Within ωB97M-V/SMD//B3LYP-D4, the transition state in the aqueous cleavage of the Ge-Ge bond of GeH2(GeH3)-GeH3 (a cluster model of germanium) by H2F3⁻ (3 further explicit waters, etchant at 1 mol/L, direct path with no adduct; at this point: Ge-F forms, Ge-Ge breaks and 3 H transfers) is found to have a WBI of the Ge–Ge bond to the leaving group of 0.06, an intrinsic atomic orbital (IAO) charge on the Ge center of 0.71 e, an IAO partial charge of the leaving germanium atom of -0.19 e and a Ge-F Wiberg bond order (forming bond) of 0.54.

the second transition state in the aqueous oxidation of the Ge-Ge bond of Ge(OH)3-GeH3 (a cluster model of germanium) by peracetic acid (3 further explicit waters, etchant at 1 mol/L, multistep oxidation; at this point: Ge-O forms, Ge-Ge breaks and O-O breaks) was studied in ωB97M-V/SMD//B3LYP-D4, where its WBI of the Ge–Ge bond to the leaving group equals 0.63, its intrinsic atomic orbital (IAO) charge on the Ge center equals 1.43 e and its IAO partial charge of the leaving germanium atom equals 0.28 e.

the first transition state in the aqueous cleavage of the Ge-Ge bond of Ge(GeH3)(OH)2-GeH3 (a cluster model of germanium) by H3PO4 (3 further explicit waters, etchant at 1 mol/L, associative path; at this point: Ge-O forms and H transfer) was studied in ωB97M-V/SMD//B3LYP-D4, where its WBI of the Ge–Ge bond to the leaving group equals 0.93, its intrinsic atomic orbital (IAO) charge on the Ge center equals 0.95 e, its IAO partial charge of the leaving germanium atom equals 0.24 e and its Ge-O Wiberg bond order (forming bond) equals 0.42.

the first transition state in the aqueous cleavage of the Ge-Ge bond of GeH(GeH3)(OH)-GeH3 (a cluster model of germanium) by OH⁻ (3 further explicit waters, etchant at 1 mol/L, associative path; at this point: Ge-O forms and H transfer) was studied in ωB97M-V/SMD//B3LYP-D4, where its WBI of the Ge–Ge bond to the leaving group equals 0.96, its intrinsic atomic orbital (IAO) charge on the Ge center equals 0.56 e, its IAO partial charge of the leaving germanium atom equals 0.24 e and its Ge-O Wiberg bond order (forming bond) equals 0.19.